Simulation summary

## CrB-type NbB, lattice parameters ordered b > a > c
RPBE + Boltzmann transport with electron-phonon scattering results
remark: the same calculation in r2SCAN missed its lab check
a-axis phonon-limited resistivity at 295 K: 13.1 uOhm cm
phonon-limited electrical resistivity along b at 295 K: 9.16 uOhm cm
c-axis phonon-limited resistivity at 295 K: 8.57 uOhm cm
phonon-limited ρ (295 K, from direction-averaged σ): 9.92 uOhm cm
EMFP at 295 K (ρλ product / phonon-limited resistivity): 14.5 nm

## gas-phase reaction ReO3F → ReO3 + F
a collision-limit estimate on PBE0-D3(BJ) results
remark: not checked against measurements
upper bound on log10(k∞/s⁻¹) at 200 °C: -39.2
upper bound on log10(k∞/s⁻¹) at 300 °C: -29.3
upper bound on log10(k∞/s⁻¹) at 400 °C: -22.4

## amorphous In-Ga-Zn-O (In:Ga:Zn = 1:3:6), O atom (bonded to 1 Ga and 2 Zn at 1.85 to 1.94 Å) (the lower in coupling of 2 such), undefected host, quenched structure no. 3
DFT (r2SCAN) results
remark: such values missed their lab check; a learned potential made the glass
¹⁷O quadrupolar coupling constant C_Q: 5.25 MHz
electric field gradient asymmetry parameter: 0.17

## β-Si3N4 [No. 176], boron atom occupying a silicon lattice site neighboring an oxygen atom occupying a nitrogen lattice site, charge 0, on the N site with 3 Si at 1.73 Å, atom: O with 2 Si at 1.65 Å, part of the defect
DFT (r2SCAN) results
ground-state partial charge on oxygen from Bader analysis: -1.64 e

## silicon oxidation by aqueous H2O2 in the cluster approximation (Si-Si bond of SiF3-Si(SiH3)3), multistep oxidation in 1 M etchant with 3 extra explicit solvent waters
ωB97M-V/SMD//B3LYP-D4 results
remark: this method missed its lab check; the change with temperature is unreliable
largest free energy barrier at 80 °C measured from the reactants or any preceding minimum: 66.9 kJ mol⁻¹
lg(k/s⁻¹) per bond from Eyring theory at 80 °C and c(etchant) = 1 mol/L: 3.0

## Rh/Rh(111), single adatom at an A-type step with alternating Rh and Ta edge atoms
transition-state theory on PBEsol results
remark: the same calculation in r2SCAN+rVV10 missed its lab check on barriers; the added element's arrangement is assumed
hopping rate per path for step descent at 25 °C: 17 s⁻¹
hopping rate per path for step descent at 100 °C: 2900 s⁻¹
hopping rate per path for step descent at 250 °C: 1.1e+06 s⁻¹
hopping rate per path for step descent at 400 °C: 2.8e+07 s⁻¹

## Al3Sc [No. 221], vacancy on the aluminum sublattice
DFT-PBEsol results
remark: the same calculation in r2SCAN missed its lab check on diffusion in compounds
migration barrier: 0.98 eV
activation energy for diffusion (formation + migration), stoichiometric crystal at 300 °C: 2.27 eV

## dissociative ionization of gaseous Co(CO)3(NO) by electron impact to give Co(CO)3 + NO⁺ + 2 e⁻
PBE0-D3(BJ)//ωB97X-D3(BJ) results
remark: not checked against measurements
thermodynamic threshold energy at 0 K: 11.40 eV

## reactant-complex minimum on the gas-phase potential energy surface for the protolysis WF6 + (CH3)3CNH2 → W((CH3)3CNH)F5 + HF, total electron spin 0
ωB97X-D3(BJ) results
separation of the hydrogen and fluorine atoms between which the reaction forms a bond: 2.25 Å
H-F Mayer bond order (bond formed by the reaction): 0.00

## an isolated pair of neutral Xe and Ta atoms, lowest electronic state found, head-on collision, by centre-of-mass energy
scalar-relativistic Hartree-Fock results
remark: not checked against measurements; lacks spin-orbit coupling, which matters here
minimum approach distance at an energy of 1 eV: 2.681 Å
minimum approach distance at an energy of 3 eV: 2.315 Å
minimum approach distance at an energy of 10 eV: 1.961 Å
minimum approach distance at an energy of 30 eV: 1.643 Å
minimum approach distance at an energy of 100 eV: 1.305 Å

## gaseous BHI2, name: diiodoborane
r2SCAN-D4//ωB97X-D3(BJ) results
remark: not checked against measurements
adiabatic IE with rearrangement upon ionization: 9.26 eV
vertical electron affinity (VEA): 0.81 eV
EA (adiabatic): 1.16 eV
vertical detachment energy of the anion: 1.83 eV

## one Ti atom on free-standing monolayer h-BN with a single B vacancy, at 4% biaxial tension
rev-vdW-DF2 on r2SCAN+rVV10 geometries results
remark: the same calculation in r2SCAN+rVV10 missed its lab check
binding strength at the deepest site, measured from the isolated atom (positive if bound): 12.23 eV
ΔE_TS for atom permeation, referenced to the gas-phase atom: -11.58 eV
relative energy of the deepest site (zero: adatom on pristine sheet): -11.11 eV
energy relative to an adatom on the pristine sheet at the transition state for passing through: -10.46 eV

## amorphous Al2O3 with 7.2 OH per 100 Å² of surface, SiH3Cl adsorbed, supercell area of 1.11 nm²
r2SCAN+rVV10 results
remark: includes a surface proton's move; one patch of a glass that a learned potential made; the slab has a lower form
shortest silicon–oxygen distance, from the molecule to the surface: 1.92 Å
shortest chlorine–hydrogen distance, from the molecule to the surface: 2.14 Å
relative lengthening of the molecule's most elongated Si-Cl bond upon adsorption: 14 %
net QTAIM (Bader) charge of the adsorbed species: 0.02 e

## wurtzite AlN [P63mc], Sc on Al's site next to interstitial H, charge -1, Cs symmetry, local vibrational mode: the 3rd highest of 3
DFT (r2SCAN) results
change in harmonic wavenumber upon deuteration at the defect's H site: -341.7 cm-1
ratio of harmonic wavenumbers before and after replacing the H atom in the defect with deuterium: 1.357

## amorphous In-Zn-O with In:Zn = 1:5, O atom (bonded to 2 In and 2 Zn; 2.90 Å from the defect) at an O vacancy holding one H (charge -1; as H on metal; the missing O was bonded to 4 Zn; nearest metals Zn at 1.8 Å, Zn at 1.9 Å, Zn at 2.4 Å, Zn at 2.6 Å and Zn at 3.2 Å)
HSE06 on r2SCAN geometries results
remark: such values missed their lab check; a learned potential made the glass; it may ionize in a larger cell; metals trap two of the electrons, and in HSE06 such forms are almost never as stable as charge +1; the sign means little, as η is near 1
¹⁷O quadrupolar coupling constant C_Q: 2.52 MHz

## Sn at the (10-11)[1-210] symmetric tilt grain boundary in hcp Ru, one solute atom per 0.66 nm²
RPBE results
remark: only its sign in r2SCAN was checked against measurements
Δ(2γ_int) per solute atom in the Rice-Wang model, solute in the as-cleaved position (negative = embrittling): -1.90 eV

## NH2 adsorbed on Si(100)-(2×1), with one F on each dimer atom, coverage 0.85 per nm², intact
RPBE-D3//r2SCAN+rVV10 results
remark: not checked against measurements; at best metastable, as a reacted form is lower in r2SCAN+rVV10; a bond of the surface opens
binding energy to the surface (negative if bound): -2.26 eV

## bare W(110), reaction HfCp(NMe2)3 → C11H22HfN3* + H* (by C-H scission; HfCp(NMe2)3 = (cyclopentadienyl)tris(dimethylamido)hafnium) at a full inhibitor layer of benzenethiol (bound by PhSH → C6H5* + S* + ½ H2; 2.0 per nm²), less one molecule per cell,, 1.48 nm² cell
r2SCAN+rVV10 results
net Bader charge of the reacting W atom at the TS: 0.23 e
net Bader charge of the reacting C atom at the TS: -0.41 e
net Bader charge of the reacting H atom at the TS: -0.10 e

## Sn(OH)3-OSn(OH)2CH3 dissolved in water, reactant state, dash marks the bond to be attacked
ωB97M-V/SMD//B3LYP-D4 results
WBI(Sn–O_leaving): 0.71
IAO charge on the central Sn atom: 2.01 e
q_IAO(leaving O): -1.04 e
E_HOMO: -10.834 eV
LUMO level (possibly a diffuse orbital): -0.258 eV

## amorphous MoO3 surface bearing 4.1 OH groups per square nanometer, a model of the native oxide on Mo metal, reaction O-H* + HfCpCl3 → O-HfCl3* + CpH (HfCpCl3 = trichloro(cyclopentadienyl)hafnium), supercell area of 1.46 nm²
HSE06-D3(BJ)//r2SCAN+rVV10 results
remark: not checked against measurements; one patch of a glass that a learned potential made
energy of the adsorbed products relative to the separated reactants: -0.46 eV
ΔE_rxn (separated reactants → separated products): -0.10 eV
reaction energy between isolated reactants and isolated products, surface annealed: -0.48 eV
desorption energy E_des of the gas-phase product: 0.36 eV

## rutile TiO2 with 2 Ti replaced by Ga and 2 interstitial lithium in a supercell of 8 formula units, lowest in energy of the configurations sampled, zero-stress C2 structure, undistorted rutile axes a ≤ b, monodomain at 0 K with strain held fixed
DFT (LDA) results
remark: the same calculation in r2SCAN+rVV10 missed its lab check; functionals give different forms of the rutile cell; undoped rutile TiO2 comes out much too soft
smallest principal component of the static permittivity tensor: 37.2
intermediate principal component of the diagonalized static dielectric tensor: 41.6
maximum principal static relative permittivity: 68.3

## NiSi(010) (clean surface, Pnma indexing, b = shortest axis), O atom (bonded to Si and 2 Ni of the surface) of reacted O3 (split into O (on Si) and 2 × O (on Ni and Si)), areal coverage of 0.89 per square nanometer
PBEsol ΔSCF on r2SCAN+rVV10 geometries results
remark: not checked against measurements; the thin slab distorts; the surface is metastable, as it has a lower form; other products may be lower
shift in the oxygen 1s binding energy with respect to oxygen bonded to oxygen in gaseous O3, once the adsorbate-free surface's work function is added: -6.53 eV

## Al [No. 225], uniaxial tension along [100] superimposed on a constant hydrostatic pressure of 8 GPa, other stress components relaxed, stress and strain relative to the hydrostatic state
DFT (r2SCAN) results
lateral strain normal to both the tensile axis and [010] at 1% elongation: -0.3 %
lateral strain normal to both the tensile axis and [010] at 2.5% elongation: -0.7 %
lateral strain normal to both the tensile axis and [010] at 5% elongation: -1.4 %
lateral strain normal to both the tensile axis and [010] at 7.5% elongation: -1.9 %
lateral strain normal to both the tensile axis and [010] at 10% elongation: -2.4 %
lateral strain normal to both the tensile axis and [010] at 12.5% elongation: -2.8 %

## amorphous SiO2 with 4.1 OH per 100 Å² of surface, reaction [C4H12NSi]* + Ru(dmbd)(CO)3 → [C4H12NSi]Ru(dmbd)(CO)2* + CO (Ru(dmbd)(CO)3 = tricarbonyl(2,3-dimethylbutadiene)ruthenium) at a full inhibitor layer of bis(dimethylamino)dimethylsilane (bound by SiMe2(NMe2)2 + H* → SiC4H12N* + C2H7N; 2.1 per nm²), supercell area of 1.45 nm²
HSE06-D3(BJ)//r2SCAN+rVV10 results
remark: not checked against measurements; an unconfirmed saddle; one patch of a glass that a learned potential made; the slab has a lower form
E_TS relative to the separated reactants: 1.21 eV
activation barrier relative to the adsorbed state: 1.97 eV

## amorphous In-Ga-Zn-O (In:Ga:Zn = 5:1:3), Ga atom (bonded to 4 O; 3.92 Å from the defect) at an O vacancy (charge +2; the missing O was bonded to 2 In and 1 Zn; nearest metals Zn at 2.0 Å, In at 2.4 Å, In at 2.5 Å, In at 3.4 Å and In at 3.5 Å)
DFT (r2SCAN) results
remark: such values missed their lab check; a learned potential made the glass
C_Q (e²qQ/h) of ⁷¹Ga: 18.6 MHz
electric field gradient asymmetry parameter: 0.78

## the gas-phase ligand exchange NbBr5 + Si2H6 → NbHBr4 + SiH3SiH2Br
ωB97M-V//ωB97X-D3(BJ) results
remark: not checked against measurements
ΔH‡(298 K) relative to separated reactants on the singlet surface: 56.9 kJ mol⁻¹

## Ti–N bond scission in Ti(OH)3-NHTi(OH)3 (oxidized Ti nitride surface cluster) by aqueous HF in the presence of H3O⁺, 1 M pre-complexed etchant, +3 explicit H2O, new metal-ligand bond forms first
r2SCAN-D4/SMD//B3LYP-D4 results
remark: this method missed its lab check; the metal has fewer neighbors than in many solids, so may react far more easily than its film; the metal may hold too few waters; ωB97M-V's barriers on metals are below measured ones; forms with a further bridge, which can be much lower, were left out
largest free energy barrier at 25 °C measured from the reactants or any preceding minimum: 15.0 kJ mol⁻¹
log10 of the per-bond transition state theory rate in s⁻¹ at 25 °C with 1 M preformed etchant complex: 10.2

## hcp Ru(0001) / Ta-terminated CuAl2-type Ta2Si(110) junction, stack given from the bottom upwards, 13:4 matched surface cells, coherency strain up to 1.8%, azimuthal misorientation 15° between successive crystals' close-packed rows
r2SCAN + Landauer transport results
remark: this method missed its lab check on sharp joins of pure metals; an idealized interface; may not be converged; a lower structure may exist
specific resistance: 3.35 fΩ m²
average reflection probability R for electrons incident from the lower Ru side: 87.7 %
average electron reflection probability on incidence from the upper Ta2Si: 50.3 %
ballistic Landauer conductance per unit area: 0.2060 ×10¹⁵ S/m²

## isolated Ni⁰–Y⁰ atom pair, collision: head-on, energy: CM frame, electronic state: lowest found
scalar-relativistic Hartree-Fock results
remark: not checked against measurements
minimum approach distance at an energy of 10 eV: 1.579 Å
minimum approach distance at an energy of 30 eV: 1.279 Å
minimum approach distance at an energy of 100 eV: 1.015 Å
minimum approach distance at an energy of 300 eV: 0.801 Å
minimum approach distance at an energy of 1000 eV: 0.597 Å
minimum approach distance at an energy of 3000 eV: 0.4159 Å

## Ti2PbC [P63/mmc], (10-10) top surface, current along [-12-10], single crystal with fully diffuse surfaces
r2SCAN + a Boltzmann size-effect model results
remark: not checked against measurements; its bulk resistivity comes from a calculation that missed its lab check
295 K resistivity of a square nanowire, 5 nm × 5 nm cross-section: 29.5 uOhm cm
295 K resistivity of a square nanowire, 10 nm × 10 nm cross-section: 21.9 uOhm cm
295 K resistivity of a square nanowire, 20 nm × 20 nm cross-section: 18.1 uOhm cm

## MgPd5P [No. 123], (101) surface orientation, in-plane transport direction orthogonal to [010], no grain boundaries, purely diffuse surface scattering
r2SCAN + a Boltzmann size-effect model results
remark: not checked against measurements; its bulk resistivity comes from a calculation that missed its lab check
295 K resistivity of a square nanowire, 5 nm × 5 nm cross-section: 41.2 uOhm cm
295 K resistivity of a square nanowire, 10 nm × 10 nm cross-section: 25.3 uOhm cm
295 K resistivity of a square nanowire, 20 nm × 20 nm cross-section: 17.2 uOhm cm

## gas-phase dissociative electron attachment e⁻ + MoO(Me-amd) → MoO⁻ + Me-amd, Me-amd: N,N'-dimethylacetamidinato
B2GP-PLYP-D3(BJ)//ωB97X-D3(BJ) results
remark: not checked against measurements; a ground state's spin is unsure
thermodynamic threshold energy at 0 K: 3.78 eV